CsClF2(100) surface (space group C2/m), 12.5 Å film
functional: PBEsol+D3
valence band maximum below the vacuum level: 6.8 eV

M'-LuTaO4 (space group P2/c), Cr substituting for Lu, 1 in 4
functional: PBEsol
cell spin magnetic moment: 3 Bohr magnetons

Ti3Ni3Ge2Si(10-10) surface (space group P-62m), 10.7 Å film
functional: r²SCAN
calculated VBM–CBM gap: 0.0 eV

LiFeHf2O6 (space group R3)
functional: TASK
remark: doubtful
m_h* (harmonic average over directions): 2.807 m_e

Ca3Mg4La (space group P4/mmm)
functional: MACE-MPA-0 (machine-learned potential)
mean atomic volume: 31 Å³/atom

Fe5O8, slab cut parallel to the (110) plane, about 10 Å thick, with S for the outermost O
functional: r²SCAN
remark: doubtful
workfunction: 6.3 eV

δ-Pd2Al3, Ir substituting for Al (IrAl) (6-fold site), 1 in 18
functional: HSE06
substitution energy E_sub: 2.8 eV

CrIr5(110) surface (space group P4/mmm), 5.7 Å film
functional: PBEsol
remark: doubtful
workfunction: 5.3 eV

Ti5Se4(001) surface (space group I4/m), 6.9 Å film
functional: HSEsol
remark: doubtful: it includes the strain energy of another functional's geometry
surface formation energy: 1.5 J m⁻²

TaVGe (space group P4/nmm)
functional: PBEsol+DMFT
largest paramagnetic-state d-shell local moment at long times: 0.106 Bohr magnetons
maximum equal-time d-shell moment: 1.807 Bohr magnetons
quasiparticle mass enhancement 1/Z: 1.123

molybdenum diphosphide (space group Cmc21), In substituting for Mo (InMo), 25% In
functional: r²SCAN
lattice parameter along the a axis: 3.396 Å
cell parameter along the b axis: 11.29 Å
c lattice constant: 5.049 Å
average of the 7 shortest interatomic distances from the doping site: 2.821 Å
atomic volume change ΔΩ/Ω_0: 9.160 %

Hg2Zn2STe3(010) surface (space group Cm), 8.7 Å film
functional: HSE12
electron affinity: 3.8 eV

LaRh2P2 (space group P3221)
functional: r²SCAN
lattice parameter along the a axis: 6.729 Å
c lattice constant: 7.081 Å

HgZn5S3Se3 (space group Pmm2), neutral Hg-on-S antisite (site 3 of 3), 24-atom cell, from the pure elements
functional: PBEsol+D3
remark: doubtful: it includes the strain energy of another functional's geometry
formation energy E_f: 3.2 eV

AgTl2CrCl6(010) surface (space group C2/m), 10.3 Å film
functional: r²SCAN
remark: doubtful: it includes the strain energy of another functional's geometry
surface formation energy: 0.2 J m⁻²

ordered Mg0.5Cd0.5O(010) surface (space group Pmmn), 4.5 Å film
functional: HSEsol
electron affinity: 3.1 eV

L12-ordered CrPt3, Ag substituting for Pt (AgPt), 1 in 24
functional: PBEsol+DMFT
largest paramagnetic-state d-shell local moment at long times: 3.455 Bohr magnetons
maximum equal-time d-shell moment: 3.716 Bohr magnetons

ordered InSe0.75S0.25 (space group P2/m), freestanding sheet, 2 layers
functional: HSE06+D3
calculated smallest direct gap: 1.987 eV
m_h* (harmonic average over directions): 5.047 m_e

ordered W0.75Mo0.25Ru3 (space group Pmm2), neutral B at an interstitial site (B_i), 32-atom cell, from the pure elements
functional: r²SCAN
formation energy E_f: -0.1 eV

KCrOsO6 (space group P312), (11-20) surface, 5.1 Å film
functional: r²SCAN
remark: not the ground state
electron affinity: 4.3 eV

RbK2SbBr6 (space group R3), S substituting for Br (SBr) (site 2 of 2), 1 in 18
functional: r²SCAN
cell spin magnetic moment: 1 Bohr magnetons
maximum local spin moment: 0.171 Bohr magnetons

WNi8(001) surface (space group I4/mmm), 3.5 Å film
functional: PBEsol
electronic DOS in a window of about ±0.2 eV centered on the Fermi energy: 1.626 states/eV per atom

RhCoAl2(110) surface (space group Fm-3m), 16.4 Å film
functional: r²SCAN
average distance from each atom to its closest neighbor: 2.477 Å
film thickness (nucleus to nucleus): 14.58 Å
minimum nearest-neighbour distance: 2.404 Å

CoPd3Ni4 (space group Pm), neutral Ni vacancy defect (VNi) (site 4 of 4), 32-atom cell
functional: PBEsol
electronic DOS in a window of about ±0.4 eV centered on the Fermi energy: 1.347 states/eV per atom
spin polarisation near the Fermi level: -61.58 %
cell spin magnetic moment: 21.58 Bohr magnetons
maximum local spin moment: 1.969 Bohr magnetons